Within r2SCAN, a neutral O vacancy in Bi2IrO6 (Pc) (site 2a at 0.15 0.01 0.81, O-rich) is found to have a formation energy E_f of 0.40 eV.